HSE06 predicts that interstitial H in perovskite SrHfS3 (Pnma) has a transition level above valence band (+1/-1) of 2.20 eV and a transition level below conduction band (+1/-1) of 0.12 eV.
HSE06 predicts that a (102) slab of CoNd2BaS5 (#140) (outermost layer Nd, subsurface S, from the bulk band edges) (remark: 4f levels left out) has an electron affinity of 3.22 eV.
HSE06 predicts that a (001) slab of MgKP (#129) (outermost layer K, subsurface P, from the bulk band edges) has an ionization potential of 2.24 eV.
r²SCAN+U+rVV10 gives PdFeCl5 (#15) an energy above hull of 107 meV/atom and a density of 3.08 g/cm³.
r²SCAN with HSE06 band edges predicts that Mn_Ga in beta-GaNaO2 has a unpaired electrons (charge +2) of 2, a unpaired electrons (charge +1) of 3, a unpaired electrons (charge 0) of 4 and a unpaired electrons (charge -1) of 5.
r2SCAN gives a chemically disordered alloy of Sc2Ge1.8Si0.2O7 (#12) an energy of formation of -2.83 eV per atom.
r²SCAN on a learned potential's paths predicts that migration of the Zn vacancy in Zn4SeS3 (#215) (ion charge: 2, path: the easiest) has a migration barrier of 1.10 eV.
r²SCAN+rVV10 predicts that a (100) slab of Te2SeO7 (#31) (outermost layer O (out of TeO), subsurface Te (out of TeO), O, SeO3, O, TeO, TeO and O) has an outer atoms move out from slab middle (O) of -0.01 Å.
HSE06 predicts that Sb_Te in GaLaTe2 (#11) (Wyckoff 2e, x = 0.72, y = 0.25, z = 0.93) (remark: further charges may be stable) has a transition level above valence band (+1/-1) of 0.20 eV and a transition level below conduction band (+1/-1) of 1.32 eV.
r2SCAN predicts that migration of the Hf vacancy in monoclinic HfO2 (-4 charge state) (remark: not checked against measurements) has a migration barrier (one hop, over the second shortest distance, 3.42 Å) of 3.06 eV.
HSE06 gives Sr on Y's site in cubic Y2O3 (Ia-3) (site 8a at 0 0 0) (remark: further charges may be stable) a zero phonon line (electron capture at charge 0) of 5.00 eV, a relaxation energy (electron capture at charge 0) of 1.20 eV, a mean phonon energy (electron capture at charge 0) of 48 meV, a lower bound on the Huang Rhys factor (electron capture at charge 0) of 24.8, a classical barrier to nonradiative capture (electron capture at charge 0) of 3.01 eV and an emission peak if radiative (electron capture at charge 0) of 3.80 eV.
r2SCAN gives a (112) slab of Ni2LaAsN (#63) (outermost layer Ni, subsurface As) a work function of 3.55 eV.
HSE06 predicts that S_O in wurtzite BeO (remark: further charges may be stable) has a zero phonon line (electron capture at charge +1) of 8.01 eV, a relaxation energy (electron capture at charge +1) of 1.44 eV, a mean phonon energy (electron capture at charge +1) of 94 meV, a lower bound on the Huang Rhys factor (electron capture at charge +1) of 15.4, a classical barrier to nonradiative capture (electron capture at charge +1) of 7.48 eV and an emission peak if radiative (electron capture at charge +1) of 6.57 eV.
r2SCAN gives a nearest-neighbor Li_Zn–V_Zn pair in ZnGaInO4 (#10) (alloy with ordered site occupancy) a metastable transition level above valence band (-1/-2) of 0.47 eV.
r²SCAN+rVV10 with HSE06 band edges gives Se_Sn in Sn3TeSe8 (#166) (at the defect's most favorable μ limit) (remark: further charges may be stable) a formation energy with Fermi level in mid gap of 0.53 eV.
r²SCAN+rVV10 predicts that a (010) slab of TaAgK2S4 (#70) (outermost layer 2 S, subsurface K2AgTa) has an outer atoms move out from slab middle (S) of -0.21 Å.
HSE06 gives Cl migration by the interstitial mechanism in SiC (4H, charge -1) (remark: this method missed its lab check) a migration barrier (within the (0 0 1) plane) of 1.27 eV.
HSE06 gives the (010) surface of diopside (CaMgSi2O6) (C2/c) (ending in half a plane of O over Ca, from the bulk band edges) an electron affinity of 1.45 eV.
r²SCAN+rVV10 predicts that a random alloy of In0.244Al0.756As (F-43m) has an energy of formation of -0.54 eV per atom.
r2SCAN predicts that a (110) slab of RhPdCuS4 (#74) (outermost layer Cu, subsurface PdRhS4 and, on the other side, outermost layer PdRhS4, subsurface Cu) has a mean surface energy of 0.86 J/m² and a mean tensile surface stress averaged over directions of -0.3 N/m.
r2SCAN gives a (101) slab of BiBaO2Cl (#63) (outermost layer 0.5 Cl (out of BaBiCl), subsurface O, BaBiCl0.5 (out of BaBiCl) and O, from the bulk band edges) an ionization potential of 5.96 eV.
r²SCAN+rVV10 with HSE06 band edges gives Mg on Al's site in CuAlTe2 (I-42d) (in the growth that favours it most) a formation energy with Fermi level at valence band top (charge 0) of 0.82 eV and a formation energy with Fermi level at valence band top (charge -1) of 0.88 eV.
r²SCAN with HSE06 band edges gives Co_Ca in Co2CaO4 (#62) a unpaired electrons (charge +1) of 0.00, a unpaired electrons (charge 0) of 3 and a unpaired electrons (charge -1) of 4.
r²SCAN with HSE06 band edges predicts that Sn on In's site in LaInS3 (Pnma) has a unpaired electrons (charge +1) of 0.00, a unpaired electrons (charge 0) of 1 and a unpaired electrons (charge -1) of 0.00.
r2SCAN predicts that the (100) surface of Sc2CrC3 (Pbam) (ending in Sc (out of ScC) over Cr, C, C (out of ScC), C, 2 Sc, C and ScC) has an outer atoms move out from slab middle (Sc) of -0.26 Å.
r2SCAN gives a (110) slab of GaFe4 (#87) (outermost layer half a layer of Ga, subsurface Fe) a tensile surface stress averaged over directions of 6.4 N/m.
DD-RSH-CAM predicts that S vacancy in Mg2CdZnS4 (I-42m) has a transition level above valence band (+2/0) of 2.41 eV, a transition level below conduction band (+2/0) of 1.90 eV, a transition level above valence band (0/-1) of 4.29 eV and a transition level below conduction band (0/-1) of 0.02 eV.
r2SCAN predicts that a (001) slab of PtEuAs (#109) (outermost layer half a layer of Eu, subsurface As) has a work function of 2.63 eV.
r2SCAN gives a (101) slab of ZnBaAsF (#129) (outermost layer Ba, subsurface ZnF, from the bulk band edges) an electron affinity of 1.85 eV.
r²SCAN+rVV10 predicts that Hf3ScSe8 (#12) has a volume of 25.4 Å³ per atom.
r²SCAN+rVV10 gives a (210) slab of ZrBa6S8 (#225) (outermost layer S, subsurface 2 Ba (out of Ba4S2) and S, from the bulk band edges) an electron affinity of 1.87 eV.
r2SCAN predicts that the (101) surface of LaAgOS (P4/nmm) (ending in La over AgO) has a surface energy of 0.87 J/m².